Within r2SCAN+rVV10, benzene adsorbed on W(110), with half a layer of O in threefold hollows (2×1) (undissociated, 0.88 molecules/nm²) is found to have a shortest non-bonded adsorbate C to surface W distance of 3.38 Å. A B atom (bonded to 3 H, and to N of the surface) of intact adsorbed BH3 on β-Si3N4(0001) with 6.0 NH2 and 6.0 NH per nm² (coverage 0.67 per nm²) was studied in r2SCAN+rVV10, where its minimum B–H bond length equals 1.21 Å, its longest B–H bond length equals 1.22 Å, its distance from adsorbate B to the bonded surface N atom equals 1.63 Å and its Δz above the uppermost heavy atom of the adsorbate-free surface equals 1.5 Å. polar orthorhombic (Pca21) ZrO2 with Ge on 3.12% of the cation sites and uncompensated vacancies on 3.12% of the O sites (stress-free, one quasi-random Zr31GeO62 cell, single domain, axis 1 the long one and 3 along the polarization as counted from fluorite) was studied in PBEsol (remark: not checked against measurements), where its 33 component of the piezoelectric stress tensor e equals -1.59 C m⁻², its 31 component of the piezoelectric stress tensor e equals -1.52 C m⁻², its 32 component of the piezoelectric stress tensor e equals -1.96 C m⁻², its 15 component of the piezoelectric stress tensor e equals -0.23 C m⁻² and its 24 component of the piezoelectric stress tensor e equals 0.75 C m⁻². Within LAK on r2SCAN geometries, an O atom (bonded to 1 In, 1 Ga and 1 Zn; 3.37 Å from the defect) at interstitial H (charge -1; as H on metal; nearest metals In at 1.8 Å, In at 2.1 Å, Ga at 2.9 Å, In at 3.0 Å and Ga at 3.4 Å) in amorphous oxide with a metal composition of In:Ga:Zn = 2:3:1 (remark: such values missed their lab check; a learned potential made the glass; usually not the lowest form at this charge) is found to have a ¹⁷O C_Q of 5.02 MHz.